Calculated properties

Formula, Case, Method, ε_HOMO of the starting slab relative to the vacuum level [eV], pre-reaction slab LUMO (vs. vacuum) [eV], Change in outward dipole moment per cell from the initial surface to the transition state [e Å], Hirshfeld partial charge of the reacting O at the TS [e]
"SiO2(101) (α-cristobalite, 4.9 single silanols/nm²)", "reaction O-H* + Si(NMe2)4 → O-Si(NMe2)3* + HNMe2 (first ligand exchange), in-plane supercell area of 1.63 nm²", r2SCAN+rVV10, -8.31, -1.60, 0.93, -0.38